First-principles data

We ran DFT (r2SCAN) on Zr3Si (space group I4/mmm) and found that its occupation n_4d per Zr atom is 3.1, its centroid of the occupied Zr 4d PDOS (E_F = 0) is -1.79 eV, its occupation n_3p per Si atom is 3.1 and its centroid of the occupied Si 3p PDOS (E_F = 0) is -3.13 eV.